{"formula": "cesium hexafluorostannate", "sg": "Fm-3m, no. 225", "xc": "PET-MAD-S 1.6+D3(BJ) (machine-learned potential)", "remark": "without LO-TO splitting", "highest-frequency Γ mode without LO–TO splitting [cm-1]": 552}
{"formula": "ScZr8", "sg": "P6/mmm, no. 191", "xc": "MACE-MPA-0 (machine-learned potential)", "remark": "without LO-TO splitting", "highest-frequency Γ mode without LO–TO splitting [cm-1]": 156}
{"formula": "Ti5Cu3Pt2", "sg": "P3m1, no. 156", "xc": "EAM (force field)", "remark": "without LO-TO splitting", "highest-frequency Γ mode without LO–TO splitting [cm-1]": 279}
{"formula": "CoMn3", "sg": "P4/nmm, no. 129", "xc": "PET-OMat-S (machine-learned potential)", "remark": "without LO-TO splitting", "highest-frequency Γ mode without LO–TO splitting [cm-1]": 278}
{"formula": "Zr4RuNi", "sg": "P4/mmm", "xc": "PET-OMat-S (machine-learned potential)", "remark": "without LO-TO splitting", "highest-frequency Γ mode without LO–TO splitting [cm-1]": 225}
{"formula": "TaPt6Ga", "sg": "P4/mmm", "xc": "hybrid DFT (HSE06)", "remark": "without LO-TO splitting", "highest-frequency Γ mode without LO–TO splitting [cm-1]": 184}
{"formula": "Fe4MnPd2Ni", "sg": "P4/mmm, no. 123", "xc": "MACE-MPA-0 (machine-learned potential)", "remark": "without LO-TO splitting", "highest-frequency Γ mode without LO–TO splitting [cm-1]": 218}
{"formula": "IrCo", "sg": "I4_1/amd, no. 141", "xc": "PET-OMat-S (machine-learned potential)", "remark": "without LO-TO splitting", "highest-frequency Γ mode without LO–TO splitting [cm-1]": 220}
{"formula": "Cs2BaO2", "sg": "P-1, no. 2", "xc": "MACE-MPA-0 (machine-learned potential)", "remark": "without LO-TO splitting", "highest-frequency Γ mode without LO–TO splitting [cm-1]": 371}
{"formula": "Zr4TiCrN6", "sg": "C2/m, no. 12", "xc": "MACE-MPA-0 (machine-learned potential)", "remark": "without LO-TO splitting", "highest-frequency Γ mode without LO–TO splitting [cm-1]": 864}
{"formula": "K2AgCl", "sg": "Cmcm, no. 63", "xc": "SevenNet-0 (machine-learned potential)", "remark": "doubtful: it relaxed to a cell whose proportions differ from the given one's by over 8%; without LO-TO splitting", "highest-frequency Γ mode without LO–TO splitting [cm-1]": 147}
{"formula": "BaAt2", "sg": "P-3m1, no. 164", "xc": "PET-MAD-S 1.6+D3(BJ) (machine-learned potential)", "remark": "without LO-TO splitting", "highest-frequency Γ mode without LO–TO splitting [cm-1]": 90}
{"formula": "CoNi3PtGe", "sg": "P3m1, no. 156", "xc": "MACE-MPA-0 (machine-learned potential)", "remark": "without LO-TO splitting", "highest-frequency Γ mode without LO–TO splitting [cm-1]": 265}
{"formula": "CsKLiSb", "sg": "P21/m", "xc": "DFT-PBEsol", "remark": "without LO-TO splitting", "highest-frequency Γ mode without LO–TO splitting [cm-1]": 453}
{"formula": "CdAs2S4", "sg": "R-3m, no. 166", "xc": "PET-MAD-S 1.6+D3(BJ) (machine-learned potential)", "remark": "without LO-TO splitting", "highest-frequency Γ mode without LO–TO splitting [cm-1]": 312}
{"formula": "AgCo5Al6", "sg": "Cmmm", "xc": "DFT-PBEsol", "remark": "without LO-TO splitting", "highest-frequency Γ mode without LO–TO splitting [cm-1]": 390}
{"formula": "CuCNSe", "sg": "P6_3mc, no. 186", "xc": "DFT-PBEsol", "remark": "without LO-TO splitting", "highest-frequency Γ mode without LO–TO splitting [cm-1]": 2181}
{"formula": "La3LuBiSb3", "sg": "Amm2, no. 38", "xc": "PET-OMat-S (machine-learned potential)", "remark": "without LO-TO splitting", "highest-frequency Γ mode without LO–TO splitting [cm-1]": 140}
{"formula": "SnZnTe2", "sg": "P3m1, no. 156", "xc": "BEEF-vdW", "remark": "without LO-TO splitting", "highest-frequency Γ mode without LO–TO splitting [cm-1]": 189}
{"formula": "CoRuNi2Cu8", "sg": "I4/mmm", "xc": "DFT-PBEsol", "remark": "without LO-TO splitting", "highest-frequency Γ mode without LO–TO splitting [cm-1]": 279}
{"formula": "Ca2LaGaCu2Se6", "sg": "Pm, no. 6", "xc": "SevenNet-l3i5 (machine-learned potential)", "remark": "without LO-TO splitting", "highest-frequency Γ mode without LO–TO splitting [cm-1]": 190}
{"formula": "Sn4C2AsSe", "sg": "P-6m2, no. 187", "xc": "PET-MAD-S 1.6 (machine-learned potential)", "remark": "without LO-TO splitting", "highest-frequency Γ mode without LO–TO splitting [cm-1]": 256}
{"formula": "Cu2Ge3", "sg": "P6_3/mmc, no. 194", "xc": "DFT (r2SCAN)", "remark": "without LO-TO splitting", "highest-frequency Γ mode without LO–TO splitting [cm-1]": 227}
{"formula": "ScAl3C3", "sg": "P63/mmc", "xc": "DFT (r2SCAN)", "remark": "without LO-TO splitting", "highest-frequency Γ mode without LO–TO splitting [cm-1]": 830}
{"formula": "SnNi3S4", "sg": "P-43m, no. 215", "xc": "vdW-DF-C09", "remark": "without LO-TO splitting", "highest-frequency Γ mode without LO–TO splitting [cm-1]": 329}
{"formula": "PtCoGeSi", "sg": "P4mm", "xc": "DFT (LDA)", "remark": "without LO-TO splitting", "highest-frequency Γ mode without LO–TO splitting [cm-1]": 382}
{"formula": "ZnY2GeN4", "sg": "I-42m, no. 121", "xc": "hybrid DFT (HSE06)", "remark": "without LO-TO splitting", "highest-frequency Γ mode without LO–TO splitting [cm-1]": 699}
{"formula": "KBaAs", "sg": "P-62m, no. 189", "xc": "N12", "remark": "without LO-TO splitting", "highest-frequency Γ mode without LO–TO splitting [cm-1]": 164}
{"formula": "YRu12B6", "sg": "R-3m, no. 166", "xc": "MACE-MPA-0 (machine-learned potential)", "remark": "without LO-TO splitting", "highest-frequency Γ mode without LO–TO splitting [cm-1]": 547}
{"formula": "Fe6PtPd", "sg": "Fm-3m, no. 225", "xc": "MACE-MPA-0 (machine-learned potential)", "remark": "without LO-TO splitting", "highest-frequency Γ mode without LO–TO splitting [cm-1]": 227}
{"formula": "La2CrCo3P4", "sg": "P-4m2", "xc": "MACE-MPA-0 (machine-learned potential)", "remark": "without LO-TO splitting", "highest-frequency Γ mode without LO–TO splitting [cm-1]": 312}
{"formula": "MoNi2Ag", "sg": "P4/mmm, no. 123", "xc": "PET-OMat-S (machine-learned potential)", "remark": "without LO-TO splitting", "highest-frequency Γ mode without LO–TO splitting [cm-1]": 240}